DFT results

HSE06 on r²SCAN geometries gives an H atom (neighbours Ga at 1.68 Å (which has 5 O), Ga at 1.99 Å (4 O), Ga at 2.18 Å (4 O); nearest O at 2.34 and 2.38 Å) at interstitial H (charge -1; as H on metal; nearest metals Ga at 1.7 Å, Ga at 2.0 Å, Ga at 2.2 Å, Ga at 2.7 Å and Ga at 2.9 Å) in amorphous Ga-Zn oxide (Ga:Zn = 5:1) (remark: such values missed their lab check, which had only other elements; a learned potential made the glass; usually not the lowest form at this charge; the sign means little, as η is near 1) a quadrupole coupling C_Q of ²H of -0.040 MHz and a field-gradient asymmetry η of 0.87.
HSE06 predicts that indium-site copper (CuIn) in cubic indium(III) oxide (In site surrounded by 6 O atoms averaging 2.19 Å away, m_tot(q = 0) = 2 μB, m_tot(q = -1) = 1 μB, q = 0 not in its ground-state configuration) (remark: the host also self-traps holes; such barriers missed their lab check, and real ones can be far lower) has a classical capture barrier from the configuration-coordinate curves (hole capture at charge -1) of 0.12 eV and a Marcus capture barrier (hole capture at charge -1) of 0.06 eV.
r²SCAN gives Ti at the (10-13)[1-210] symmetric tilt grain boundary in hcp Ru (substituting for Ru 3.6 Å from the boundary plane, one solute atom per 0.67 nm²) (remark: this method missed its lab check) a segregation energy from a substitutional site in bulk Ru (negative if bound) of 0.02 eV.
r²SCAN+rVV10 predicts that Cl adatom on clean m-ZrO2(-111) (coverage of 0.75 × 10¹⁴ cm⁻²) has a net Bader charge on the adsorbate of -0.71 e, a vacuum level shift on adsorption of 0.29 eV and a magnitude of the adsorbate's Hirshfeld spin moment of 0.00 μB.
B2GP-PLYP-D3(BJ)//ωB97X-D3(BJ) gives the gas-phase dissociative ionization e⁻ + ZnMe(OPh) → Zn(OPh)⁺ + CH3 + 2 e⁻ (remark: not checked against measurements; a ground state's spin is unsure) a thermochemical threshold energy at 0 K of 10.79 eV.
r²SCAN + Landauer transport predicts that Cl substituting for Ni at the Σ3 (111)[1-10] symmetric tilt grain boundary in CsCl-type NiAl (3.52 solute atoms per nm²) (remark: this method missed its lab check on pure metals' clean boundaries; the solute changed the boundary's structure; may not be converged) has a specific resistance added to the clean boundary's of 1.3 fΩ m², a specific resistance of 2.00 fΩ m², a mean electron reflection probability of 68.4 % and a Landauer conductance per area of 0.3418 ×10¹⁵ S/m².
scalar-relativistic MP2 predicts that a free pair of neutral oxygen and rubidium atoms (head-on impact, CM-frame energies, lowest electronic state obtained) (remark: not checked against measurements) has a distance of closest approach (at 1000 eV) of 0.424 Å and a distance of closest approach (at 3000 eV) of 0.2747 Å.
r²SCAN+rVV10 gives the etch step (*O)2GeF2 + H2O(g) → (*O)GeF2(OH) + *OH (H2O breaking the Ge-O back bond; once the site has reacted with 1 HF; Ge in place of the reacting Si atom) on α-cristobalite SiO2(101) with 4.9 single silanols per nm² (1.63 nm² cell) (remark: this method missed its lab check on barriers) an activation barrier (from the adsorbed state) of 0.66 eV, a transition-state energy (relative to the separated reactants) of 0.00 eV, a reverse barrier of 0.18 eV and an overall barrier (largest rise from any state to a later one) of 0.66 eV.
ωB97M-V//ωB97X-D3(BJ) gives gaseous SiF3(OAc) (name: (acetato)trifluorosilane) a root-mean-square radius of the extra electron's orbital in the relaxed anion of 1.6 Å.
r²SCAN predicts that an O atom (bonded to 2 Ga and 1 Zn; 2.80 Å from the defect) at an O vacancy (charge +2; the missing O was bonded to 1 Ga and 2 Zn; nearest metals Zn at 2.2 Å, Zn at 2.4 Å, Ga at 2.5 Å, Ga at 2.7 Å and Ga at 2.7 Å) in amorphous InGaZnO4 (cooled at 270 K/ps) (remark: such values missed their lab check; a learned potential made the glass; includes a lasting rearrangement of the glass) has a quadrupole coupling C_Q of ¹⁷O of 5.45 MHz and a field-gradient asymmetry η of 0.30.
HSE06 predicts that interstitial molecular H2 in amorphous In-Ga-Zn-O with In:Ga:Zn of 5:1:3 (average over void-adjacent sites, E_F = E_C, referenced to gas-phase H2) (remark: a learned potential made the glass; not checked against measurements) has a formation energy (charge 0, where H2 stays whole) of 0.32 eV.
HISS predicts that aluminum on the indium site with added hydrogen near the interface of a-HfO2 on a-In3GaZn2O8 (at a depth of 1.5 Å in amorphous In3GaZn2O8 from interface 1) (remark: one site in one model; the passivant doesn't stay bonded at the defect; its depth differs with its charge; not checked against measurements) has a passivation reaction energy (negative if exothermic) exchanging atoms with H2 molecules (Fermi level at mid-gap of amorphous In3GaZn2O8) of -2.17 eV.
RPBE + a Boltzmann size-effect model gives LaNi2Si (space group R-3m) (averaged over orientations, single crystal with fully diffuse surfaces) (remark: not checked against measurements; its bulk resistivity comes from a calculation that missed its lab check) a thin-film resistivity at 295 K (5 nm thick) of 42.0 μΩ cm, a thin-film resistivity at 295 K (10 nm thick) of 33.9 μΩ cm, a thin-film resistivity at 295 K (20 nm thick) of 29.8 μΩ cm and a thin-film resistivity at 295 K (50 nm thick) of 27.5 μΩ cm.
rev-vdW-DF2 predicts that CH3N/Mo(321) (remark: this method missed its lab check) has a formation energy (against CH4(g), NH3(g) and H2(g)) of -0.54 eV.
PBE0-D3(BJ)/SMD//B3LYP-D4 predicts that the B-O bond-breaking reaction in wet etching of borosilicate glass (modeled as a BF2-OSi(OH)3 cluster) by aqueous HF (3 additional explicit H₂O, etchant at 1 mol L⁻¹, associative reaction path) (remark: this method missed its lab check; the change with temperature is unreliable; rough, as its top isn't a saddle) has a log10 of the Eyring rate per bond in s⁻¹ (80 °C, 1 mol/L of etchant) of -0.2.
HSE06-D3(BJ)//r²SCAN+rVV10 gives the reaction O-H* + SiMe3(NMe2) → O-SiMe3* + HNMe2 (first ligand exchange) on hydroxylated anatase TiO2(001), with 4.7 terminal OH per nm² (1.28 nm² cell) (remark: not checked against measurements) a reaction energy (from the separated reactants to the separated products) of -1.17 eV, a reaction energy (from the separated reactants to the adsorbed products, before desorption) of -1.61 eV and a desorption energy of the gaseous product of 0.44 eV.
a collision-limit estimate on ωB97M(2)//PBE0-D3(BJ) gives the gas-phase reaction Ge2H6 → GeH3 + GeH3 (remark: not checked against measurements) a log10 of an upper bound on the high-pressure rate constant in s⁻¹ (200 °C) of -14.5, a log10 of an upper bound on the high-pressure rate constant in s⁻¹ (300 °C) of -8.9 and a log10 of an upper bound on the high-pressure rate constant in s⁻¹ (400 °C) of -5.0.
r²SCAN gives a freestanding 1.73-nm-thick (100)-oriented thin film of Ir (iridium) (space group Fm-3m, cubic) (thickness of 9 atomic planes) a relaxed interlayer spacing (layers 1 and 2 from the top) of 1.819 Å, a relaxed interlayer spacing (layers 2 and 3 from the top) of 1.944 Å and a relaxed interlayer spacing (layers 3 and 4 from the top) of 1.935 Å.
DD-PBE0 on HSE06 geometries predicts that hafnium-site iron (FeHf) in monoclinic hafnia (charge +1, spin 5/2, about C1 symmetry, nucleus: Fe with 6 O at 1.80 to 2.21 Å, part of the defect and with the most spin) (remark: transition-metal guests' couplings missed their lab check; the orbital term is left out, and may be large) has an isotropic ⁵⁷Fe hyperfine coupling a of -11.2 MHz and an axial ⁵⁷Fe hyperfine coupling b (A∥ = a + 2b) of 2.49 MHz.
PBE0-D3(BJ) gives gaseous AsMe2 a dipole moment of 1.13 D, a HOMO energy of -5.79 eV, a calculated HOMO-LUMO gap of 3.56 eV, a zero-point energy of 190.6 kJ/mol, a standard entropy at 298 K of 309 J/(mol K) and a harmonic wavenumber of the strongest infrared band of 589 cm-1.
r²SCAN+rVV10 predicts that substitutional niobium on the molybdenum sublattice of an unsupported 2H-MoS2 monolayer at 4% tensile biaxial strain (remark: such values missed their lab check) has a transition level above valence band (+1/0) of -0.26 eV, a transition level below conduction band (+1/0) of 1.14 eV, a transition level relative to the vacuum level (+1/0) of -6.17 eV, a transition level above valence band (0/-1) of 0.45 eV, a transition level below conduction band (0/-1) of 0.43 eV and a transition level relative to the vacuum level (0/-1) of -5.46 eV.
r²SCAN ΔSCF on HSE06 geometries predicts that a Ga atom (bonded to 1 O at 1.90 Å and 3 N at 1.92 to 1.95 Å; 0.9 Å into the GaN from the interface at the Ga face (0001) of GaN) in a stack of Al2SiO5 on GaN(0001) (remark: atoms' shifts narrowly missed their lab check; one small model of the interface) has a core-level Ga 2p binding-energy shift (relative to the mean line inside the GaN) of 0.23 eV.
HSE06 predicts that ordered ZrSb0.5P0.5 (space group P63/mmc, hexagonal) (crystal structure from r2SCAN) has a mean Fermi velocity of 5.59 ×10⁵ m/s.
optB86b-vdW on r²SCAN geometries gives tantalum-site tin (SnTa) in Ta2N (ditantalum nitride) (space group P-31m, trigonal) (chemical potentials bounded by the elemental phases or spontaneous vacancy formation, competing compounds not considered) (remark: not checked against measurements) a solution energy (Ta-rich, Sn from bulk Sn) of 3.63 eV and a solution energy (N-rich, Sn from bulk Sn) of 2.08 eV.
LAK on r²SCAN geometries gives a Ga atom (bonded to 4 O and 1 H; to 4 O without the defect; 2.04 Å from the defect) at an O vacancy holding one H (charge -1; as H on metal; the missing O was bonded to 3 Ga; nearest metals Ga at 2.1 Å, Ga at 2.2 Å, Ga at 2.3 Å, Ga at 3.1 Å and Ga at 3.7 Å) in non-crystalline In-Ga oxide of metal composition In:Ga = 1:5 (remark: such values missed their lab check; a learned potential made the glass; metals trap two of the electrons, and in HSE06 such forms are almost never as stable as charge +1; includes a lasting rearrangement of the glass) a quadrupole coupling C_Q of ⁷¹Ga of 19.1 MHz.
RPBE gives Ru–vacancy pair on the Al sublattice in RuAl (ruthenium aluminide) (space group Pm-3m, cubic) (remark: the same calculation in r2SCAN missed its lab check on diffusion in compounds; its lowest form is Ru vacancy plus 2 × Ru on Al's site; uses lower magnetic states in which it wasn't relaxed) a migration barrier of 2.58 eV, an activation energy of diffusion, formation plus migration (stoichiometric crystal at 300 °C) of 5.40 eV and a saddle-point energy relative to the unreconstructed defect of 1.34 eV.
HSE06 on r²SCAN geometries predicts that an O atom (bonded to 2 In, 1 Ga and 1 Zn; 3.40 Å from the defect) at interstitial H (charge -1; as a hydroxyl; nearest metals Ga at 2.3 Å, In at 2.5 Å, Ga at 2.6 Å, In at 2.8 Å and Ga at 2.9 Å) in amorphous 1:2:1 indium-gallium-zinc oxide (remark: such values missed their lab check; a learned potential made the glass; it may ionize in a larger cell; metals trap two of the electrons, and in HSE06 such forms are almost never as stable as charge +1; includes a lasting rearrangement of the glass) has a quadrupole coupling C_Q of ¹⁷O of 1.83 MHz.
r²SCAN predicts that the N_O defect in a-In-Zn-O (In/Zn = 1/2) (O position with first-shell Zn at 1.95, 1.98 Å and In at 2.17, 2.28 Å in the undefected host, E_F at the CB minimum, (1/2)N2 and (1/2)O2 as energy references) (remark: a learned potential made the glass; not checked against measurements, and a related check on crystals missed; one site in one model; in a larger cell the conduction band may take its electrons) has a formation energy (charge -1) of 4.82 eV.
r²SCAN with a full core hole predicts that an O atom (neighbours Ga at 1.84 Å (which has 4 O), In at 2.09 Å (5 O), In at 2.16 Å (6 O)) in amorphous 1:3:2 indium-gallium-zinc oxide (defect-free, melt-quenched sample 3, broadened by 1 eV, energy scale aligned to the experimental peak of ZnO) (remark: such values missed their lab check; a learned potential made the glass) has an onset of the O K-edge absorption (where the cross-section reaches 0.25 Mb) of 531.78 eV, a centroid of the O K-edge absorption (over 528 to 548 eV) of 538.63 eV, a peak energy of the O K-edge absorption (1st of 6 peaks) of 533.1 eV, a peak energy of the O K-edge absorption (2nd of 6 peaks) of 535.2 eV, a peak energy of the O K-edge absorption (3rd of 6 peaks) of 537.2 eV and a peak energy of the O K-edge absorption (4th of 6 peaks) of 538.9 eV.
LDA gives wurtzite ZnO with Cd on 16.7% of the cation sites (stress-free, one quasi-random Zn40Cd8O48 cell) (remark: the same calculation in r2SCAN+rVV10 missed its lab check; the gap is narrow, which makes responses unsure) an optical permittivity perpendicular to c of 5.91 and an optical permittivity along c of 5.84.
a collision-limit estimate on CCSD(T)//PBE0-D3(BJ) predicts that the gas-phase reaction [BH2Me]2 → 2 BH2Me (remark: not checked against measurements) has a log10 of an upper bound on the high-pressure rate constant in s⁻¹ (200 °C) of 4.8, a log10 of an upper bound on the high-pressure rate constant in s⁻¹ (300 °C) of 7.4 and a log10 of an upper bound on the high-pressure rate constant in s⁻¹ (400 °C) of 9.1.
r²SCAN+rVV10 gives the removal of one surface atom as SiHCl2(g) on 4H-SiC(0001), with one H on each top Si atom, after adsorbing 6.1 HCl per nm² (surface unit cell of 0.98 nm²) (remark: not checked against measurements; a rebuilt layer, which a real surface needn't reach; an upper bound; on the hexagonally stacked one of this polytype's two terraces) a removal energy (at the easiest site found, with any ligands taken from the surface) of 2.53 eV.